Formula; Space group; System; Theory; Result; observed
Nb4CN3; P3m1; P3m1 order with 25% unlike pairs; PET-OMat-S (machine-learned potential); "VRH shear modulus G 116.7 GPa; Hill-averaged Young's modulus 307.8 GPa; highest Γ-point phonon frequency of the simulation cell 682.6 cm-1; relative energy E_rel (reference: P-6m2 ordering) -34.74 meV atom⁻¹; isotropic Poisson ratio (VRH) 0.318; longitudinal sound speed in the polycrystalline material 7.500 km s⁻¹"; -
calcium fluoride; Fm-3m; -; GGA-PBEsol; "lowest ω_opt(Γ) (< 0 if imaginary) 249.0 cm-1; mean high-frequency relative permittivity 2.324; static refractive index n(0) averaged over directions 1.524; optical birefringence (extraordinary minus ordinary) 0.000"; "electronic permittivity 2.06 (fluorite, at optical frequencies), refractive index 1.4338 (polycrystal, at 589 nm, 297 K, hot-pressed, 99.998% dense, spectrometer); CaF2 (Fm-3m): size of the birefringence 0.0025 (evaporated film, from columnar microstructure, optic axis normal to film)"
ordered WS0.75Se1.25; Pm; -; GW (G0W0@PBE); calculated band gap 1.1 eV; -
CuAu-ordered Ga0.5Al0.5As; P-4m2; uniaxial strain ε = +3% along [100]; LDA; calculated direct band gap 0.812 eV; -